Simulation summary

We ran r2SCAN on HfPtSb (Pnma) and found that its formation energy is -0.70 eV per atom. When CsCd2NpBr8 (P-3) is calculated with r2SCAN+rVV10, the formation energy is -1.45 eV per atom. When Rb2TlCd2Br7 (I4/mmm) is calculated with r2SCAN+rVV10, the formation energy is -1.33 eV per atom. When Ac6US12 (R-3) is calculated with r2SCAN+rVV10, the formation energy is -2.28 eV per atom.